1. Ir(111), with a quarter layer of O in fcc hollows (2×2), band of the bend of CH bonded to two C and Ru (mixed with the C-C stretch of CH bonded to two C and Ru; the highest in wavenumber of 7 such; 3 modes per cell) at the reacting site after the step RuCp2 → C10H9Ru* + H* (RuCp2 dissociates at a C-H bond of a ring), 1.0 nm² cell: r2SCAN+rVV10 (remark: such values missed their lab check in r2SCAN+rVV10; the product may have lower forms) harmonic wavenumber (intensity-weighted mean) 1427 cm-1, harmonic wavenumber with D in place of H 1307 cm-1